Calculations on phosphorus at the tellurium position (site 1 of 2) in Pd₁₃Te₃ (space group Fd3̄m, No. 227) (substituted fraction x = 1/6) with r2SCAN yield an energy of substitution of -0.88 eV.
Calculations on Br substituting for S (site 8 of 8) in HfZr2TiS8 (space group P1) (1 in 16) with r²SCAN+D3(BJ) yield an energy of substitution of 0.22 eV.
Calculations on CaIrInGa2Al (space group Pmma) with HSE06 yield a calculated band gap of 0.00 eV.
With PBEsol, we obtain for V substituting for Cu in Cu2HgSiS4 (space group Pmn21) (1 in 8) a total magnetization of the cell of 2.019 μB and a largest on-site spin moment of 1.882 μB.
Calculations on iodine at the tellurium position in ordered HgS₀.₅Se₀.₂₅Te₀.₂₅ (space group I4̄2m, No. 121) (substituted fraction x = 1/4) with HSE06 yield a calculated occupied-unoccupied gap of 0.000 eV.
Calculations on a (112̄0)-oriented GaNaSi surface (space group P6₃/mmc, No. 194) (thickness t = 8.2 Å) with PBEsol yield a γ_surf of 0.90 J m⁻².
With r2SCAN, we obtain for W₄TaSi₁₀ (space group I4/mmm, No. 139) a density of states within about 0.4 eV of the Fermi energy of 0.160 states/eV per atom.
Calculations on a (101)-oriented FePdOTe surface (space group P4/nmm, No. 129) (thickness t = 3.5 Å) with PBEsol+SOC yield a highest atom-resolved orbital moment m_L in absolute value of 0.035 μB.
Calculations on the (110) surface of TiNb (space group P4/mmm) (14.5 Å film) with r2SCAN yield a vacuum work function of 4.65 eV.
Calculations on a (010)-oriented IrZnLa₂O₆ surface (space group P2₁/c, No. 14) (thickness t = 11.5 Å) with r²SCAN+D3(BJ) yield a largest on-site spin moment of 0.508 μB.
With PBEsol+DMFT, we obtain for the (110) surface of CoPt2Pd (space group P4/mmm) (5.7 Å film) a largest screened d-shell local moment in the paramagnetic phase of 1.817 μB and an instantaneous d-shell moment (maximum over sites) of 2.000 μB.
Calculations on a (112̄0)-oriented ordered Ba₀.₅Sr₀.₅ZnSn surface (space group P3̄m1, No. 164) (thickness t = 6.9 Å) with HSE06 (remark: doubtful: it includes the strain energy of another functional's geometry) yield a γ_surf of 0.81 J m⁻².
With PBEsol, we obtain for titanium at the tantalum position (site 3 of 3) in Ta₃HfC₃ (space group R3m, No. 160) (substituted fraction x = 1/12) an energy of substitution of -0.08 eV.
Calculations on the (010) surface of MgCd2STe2 (space group Imm2) (6.6 Å film) with HSE06 yield a γ_surf of 0.28 J m⁻².
With LDA, we obtain for ZnPdSr₂ (space group R3m, No. 160) (remark: doubtful) an average v_F of 5.196 10⁵ m/s.
With DD-PBE0, we obtain for Sr₄NaB₃N₆ (space group Im3̄m, No. 229) a calculated width of the largest electronic gap close to E_F of 3.898 eV and a calculated occupied-unoccupied gap of 3.898 eV.
Calculations on a neutral vacancy on the platinum sublattice in PtCo₃ (space group I4/mmm, No. 139) (32-atom supercell, Co-rich conditions) with MACE-MPA-0 (machine-learned potential) yield a formation energy of 2.08 eV.
With r²SCAN+D3(BJ), we obtain for the (100) surface of Hf5N4 (space group I4/m) (3.5 Å film) (remark: doubtful: it includes the strain energy of another functional's geometry) a γ_surf of 2.56 J m⁻².
Calculations on a (0001)-oriented Pd₃Hf surface (space group R3̄m, No. 166) (thickness t = 11.5 Å) with r2SCAN yield a vacuum work function of 4.90 eV.
With r2SCAN, we obtain for a (010)-oriented ScYTe₃ surface (space group P2₁/m, No. 11) (thickness t = 8.4 Å) a VBM depth below vacuum of 5.86 eV.
Calculations on Al₂Sc₃As₃Se₃ (space group Pmm2, No. 25) with PBEsol yield an orientationally averaged effective hole mass (harmonic average) of 1.205 m₀, an ω_max(Γ) of the simulation cell of 343.0 cm-1 and an E_mix (ref. Al₅As₃Se₃ and Sc₅As₃Se₃, both Pmm2) of 17.69 meV atom⁻¹.
With SOGGA, we obtain for the (101) surface of NbV4Pt5 (space group P4/mmm) (10.7 Å film) (remark: doubtful: it includes the strain energy of another functional's geometry) a γ_surf of 3.09 J m⁻².
With OFR2, we obtain for TiRh2Sn (space group I4/mmm) a density of states within about 0.2 eV of the Fermi energy of 0.549 states/eV per atom and an average v_F of 2.423 10⁵ m/s.
Calculations on a (001)-oriented AlNi₄ surface (space group Imma, No. 74) (thickness t = 5.9 Å) with HSE06 (remark: doubtful: it includes the strain energy of another functional's geometry) yield a γ_surf of 1.42 J m⁻².